First-principles data

formula; case; theory; remark; result
C interstitial at the asymmetric Σ75 (3 -4 0)/(2 -11 10) grain boundary in fcc Cu (misorientation 52.2°); ML-potential energy ranking 3 of 70 (1 = lowest energy), solute loading 1.04 atoms per nm²; PBEsol + Landauer transport; "the same calculation in r2SCAN missed its lab check on pure metals' clean boundaries; may depend on the cell's size; may not be converged"; "increase in resistance-area product over the clean boundary 0.077 fΩ m²; RA 0.272 fΩ m²; average electron reflection coefficient 24.1 %; Landauer–Büttiker conductance per unit area 0.8868 ×10¹⁵ S/m²"
Ru-for-Al substitution at the Σ7 [-111] (321) symmetrical tilt GB of RuAl (CsCl prototype); GB solute coverage = 1.0 atoms nm⁻²; LAK + Landauer transport; "the same calculation in r2SCAN missed its lab check on pure metals' clean boundaries; may not be converged"; "increase in resistance-area product over the clean boundary 0 fΩ m²; RA 1.18 fΩ m²; average electron reflection coefficient 61.7 %; Landauer–Büttiker conductance per unit area 0.5216 ×10¹⁵ S/m²"
Cl occupying Si sites at the (113) twin plane in C54 TiSi2; solute coverage 2.79 nm⁻², axes a < b < c; r2SCAN + Landauer transport; "this method missed its lab check on pure metals' clean boundaries; may not be converged"; "increase in resistance-area product over the clean boundary 0.76 fΩ m²; RA 2.43 fΩ m²; average electron reflection coefficient 59.3 %; Landauer–Büttiker conductance per unit area 0.2443 ×10¹⁵ S/m²"
Al-decorated (20-21)[1-210] symmetric tilt grain boundary in hcp Ru; replacing Ru, 4.18 solute atoms per nm²; PBEsol + Landauer transport; "the same calculation in r2SCAN missed its lab check on pure metals' clean boundaries; may not be converged"; "increase in resistance-area product over the clean boundary 0.274 fΩ m²; RA 0.746 fΩ m²; average electron reflection coefficient 52.7 %; Landauer–Büttiker conductance per unit area 0.7066 ×10¹⁵ S/m²"
solute Cl at the Σ11 (113) [1-10] symmetric tilt boundary of a bcc Mo bicrystal; interstitial solute, 1.01×10¹⁴ atoms/cm²; r2SCAN + Landauer transport; "this method missed its lab check on pure metals' clean boundaries; may not be converged"; "increase in resistance-area product over the clean boundary 0.086 fΩ m²; RA 0.944 fΩ m²; average electron reflection coefficient 53.5 %; Landauer–Büttiker conductance per unit area 0.5670 ×10¹⁵ S/m²"
N at the Σ3(112)[1-10] symmetric tilt GB in fcc Rh; interstitial solute, 1.41×10¹⁴ atoms/cm²; LAK + Landauer transport; "the same calculation in r2SCAN missed its lab check on pure metals' clean boundaries; may not be converged"; "increase in resistance-area product over the clean boundary 0.005 fΩ m²; RA 0.352 fΩ m²; average electron reflection coefficient 45.2 %; Landauer–Büttiker conductance per unit area 1.281 ×10¹⁵ S/m²"
fluorine at a Σ5 coincidence-site-lattice symmetric tilt boundary in fcc Ir, (310) plane and [001] tilt axis; replacing Ir, 1.07 solute atoms per nm²; LAK + Landauer transport; "the same calculation in r2SCAN missed its lab check on pure metals' clean boundaries; may not be converged"; "increase in resistance-area product over the clean boundary 0.012 fΩ m²; RA 0.832 fΩ m²; average electron reflection coefficient 62.6 %; Landauer–Büttiker conductance per unit area 0.7526 ×10¹⁵ S/m²"
copper at a Σ5 coincidence-site-lattice symmetric tilt boundary in fcc Al, (310) plane and [001] tilt axis; interstitial solute, 3.96×10¹⁴ atoms/cm²; LAK + Landauer transport; "the same calculation in r2SCAN missed its lab check on pure metals' clean boundaries; may not be converged"; "increase in resistance-area product over the clean boundary 0.086 fΩ m²; RA 0.436 fΩ m²; average electron reflection coefficient 38.1 %; Landauer–Büttiker conductance per unit area 0.8733 ×10¹⁵ S/m²"
Ti substituting for Ni at the Σ3 (112)[1-10] symmetric tilt grain boundary in CsCl-type NiAl; 1.24 solute atoms per nm²; LAK + Landauer transport; "the same calculation in r2SCAN missed its lab check on pure metals' clean boundaries; may not be converged"; "increase in resistance-area product over the clean boundary 0.345 fΩ m²; RA 0.651 fΩ m²; average electron reflection coefficient 40.5 %; Landauer–Büttiker conductance per unit area 0.6217 ×10¹⁵ S/m²"
interstitial C at the asymmetric 104° grain boundary (2 -3 5)/(-1 0 -1) in MnP-type NiSi; site ranked 1 of 147 from the most stable by a learned potential, 0.79 solute atoms per nm²; r2SCAN + Landauer transport; "this method missed its lab check on pure metals' clean boundaries; may depend on the cell's size; may not be converged"; "increase in resistance-area product over the clean boundary 0.010 fΩ m²; RA 1.94 fΩ m²; average probability that an electron coming from the (2 -3 5) grain is reflected 52.0 %; average probability that an electron coming from the (-1 0 -1) grain is reflected 55.6 %; Landauer–Büttiker conductance per unit area 0.2769 ×10¹⁵ S/m²"
Al substituting for Ir at the asymmetric 52.2° grain boundary (3 -4 0)/(2 -11 10) (Σ75) in CsCl-type IrAl; lowest arrangement found, 2.98 antisite atoms per nm²; PBEsol + Landauer transport; "the same calculation in r2SCAN missed its lab check on pure metals' clean boundaries; includes any change in the boundary's own structure; a lower structure may exist; may not be converged"; increase in resistance-area product over the clean boundary -0.31 fΩ m²
Σ5 (310) symmetric tilt grain boundary about the [001] axis in L12 Al3Sc, with Al substituting for Sc; GB solute coverage = 0.95 atoms nm⁻²; PBEsol + Landauer transport; "the same calculation in r2SCAN missed its lab check on pure metals' clean boundaries; may not be converged"; "increase in resistance-area product over the clean boundary -0.090 fΩ m²; RA 1.67 fΩ m²; average electron reflection coefficient 49.2 %; Landauer–Büttiker conductance per unit area 0.2954 ×10¹⁵ S/m²"
F at the asymmetric 31° grain boundary (-5 -3 4)/(-3 2 1) in θ-CuAl2; lowest arrangement found, 3.63 solute atoms per nm²; LAK + Landauer transport; "the same calculation in r2SCAN missed its lab check on pure metals' clean boundaries; the solute changed the boundary's structure; may depend on the cell's size; may not be converged"; "increase in resistance-area product over the clean boundary 0.337 fΩ m²; RA 1.37 fΩ m²; average probability that an electron coming from the (-5 -3 4) grain is reflected 56.7 %; average probability that an electron coming from the (-3 2 1) grain is reflected 55.3 %; Landauer–Büttiker conductance per unit area 0.4086 ×10¹⁵ S/m²"
interstitial O at the (112)[1-10] symmetric tilt grain boundary in C11b MoSi2; GB solute coverage = 1.22 atoms nm⁻²; PBEsol + Landauer transport; "the same calculation in r2SCAN missed its lab check on pure metals' clean boundaries; may not be converged; sensitive to the cell, as the crystal has few channels"; "increase in resistance-area product over the clean boundary 8.8 fΩ m²; RA 22.5 fΩ m²; average electron reflection coefficient 76.5 %; Landauer–Büttiker conductance per unit area 0.03392 ×10¹⁵ S/m²"